Calculations on the H-abstraction step Mo((CH3)3CN)2(N(CH3)2)2* → Mo((CH3)3CN)2(CH3NCH2)(N(CH3)2)* + H* on Mo(110) with a CN precoverage of 4.6 per nm² (A = 1.75 nm²) with RPBE//rev-vdW-DF2 (remark: the surface itself rearranges; the layer rearranges into a higher form than its reference, and a lower one may exist; the clean surface's cell may differ in width) yield a ΔETS relative to the clean surface (gas-phase reference for both) of 3.17 eV.